DFT results

[TM] trigonal HfV₈Mo₂W (space group No. 156) (remark: doubtful: it includes the strain energy of another functional's geometry): enthalpy of mixing ΔH_mix from the P3m1 end members HfV₈W₃ and HfV₈Mo₃ = -0.558 meV per atom